| Crystal | Case | Theory | Remark | Result |
|---|---|---|---|---|
| bare Au(111) | reaction NH3 → NH2* + H* (dissociative adsorption), 1.16 nm² cell | r2SCAN+rVV10 | this method missed its lab check on barriers | activation barrier (from the adsorbed state) 2.17 eV; transition-state energy (relative to the separated reactants) 1.50 eV; reverse barrier 0.23 eV |
| amorphous Si$_2$N$_2$O terminated with 1.7 NH$_2$, 3.4 OH and 3.4 NH groups per nm² | etch step (*NH)2(*O)Si(OH) + H2O(g) + H2O(g) → (*NH)2Si(OH)2 + *OH + H2O(g) (H2O breaking the Si-O back bond, with a second H2O as the proton's relay), site: Si, initial bonds: O 1.62 Å, O 1.66 Å, N 1.70 Å, N 1.73 Å, bond broken: 1.66 Å, cell area: 1.18 nm² | HSE06-D3(BJ)//r2SCAN+rVV10 | r2SCAN+rVV10 missed its lab check on barriers; its edge-sharing tetrahedra may be unusually reactive; one patch of a glass that a learned potential made; one site of one small amorphous model; the surface is metastable, as it has a lower form | activation barrier (from the adsorbed state) 2.46 eV; transition-state energy (relative to the separated reactants) 1.06 eV; reverse barrier (from the adsorbed products) 1.97 eV |